* gas-phase reaction As(SiMe3)3 → As(SiMe3)2 + SiMe3: ωB97M(2)//PBE0-D3(BJ) BDE_298 312.4 kJ/mol
* the gas-phase reaction AlHBr2 → AlBr2 + H: ωB97M-V//PBE0-D3(BJ) (remark: not checked against measurements) BDE_298 348.7 kJ/mol, reaction free energy at 298 K and 1 bar 314 kJ/mol, reaction free energy at 500 K and 1 bar 290 kJ/mol, reaction free energy at 700 K and 1 bar 266 kJ/mol